Mn$_{5}$Si$_{3}$B (Cmc2$_{1}$) was studied in r2SCAN, where its ΔE$_{f}$ equals -0.20 eV per atom. Within r2SCAN+U, NiHfO3 (R-3) is found to have a ΔE$_{f}$ of -2.72 eV per atom. NiPd$_{3}$Ge$_{4}$ (nickel palladium germanide) (P2$_{1}$/m) was studied in r2SCAN, where its ΔE$_{f}$ equals -0.36 eV per atom. Within r2SCAN, TiTaC (titanium tantalum carbide) (I4$_{1}$md) is found to have a ΔE$_{f}$ of -0.62 eV per atom. Zr$_{32}$N$_{43}$ (zirconium nitride) (P$\bar{1}$) was studied in r2SCAN, where its ΔE$_{f}$ equals -1.75 eV per atom. Within HSE06, PbIn$_{16}$Se$_{7}$S$_{16}$ (C2) is found to have a ΔE$_{f}$ of -0.61 eV per atom. Within r2SCAN, Lu$_{3}$BiO$_{6}$ (lutetium bismuth oxide) (Ia$\bar{3}$) is found to have a ΔE$_{f}$ of -3.17 eV per atom. Ni$_{30}$OsSi$_{9}$ (nickel osmium silicide) (I4/m) was studied in r2SCAN, where its ΔE$_{f}$ equals -0.36 eV per atom. K$_{18}$Ni$_{10}$Sn$_{11}$O$_{40}$ (potassium nickel tin oxide) (P1) was studied in r2SCAN+U, where its ΔE$_{f}$ equals -1.68 eV per atom. Within r2SCAN, ZrSiTe (zirconium silicon telluride) (P4/nmm) is found to have a ΔE$_{f}$ of -0.90 eV per atom. VS2 (P3) was studied in r2SCAN+rVV10, where its ΔE$_{f}$ equals -1.03 eV per atom. the Nb-Cd compound Nb$_{3}$Cd (C2/m) was studied in r2SCAN, where its ΔE$_{f}$ equals 0.03 eV per atom.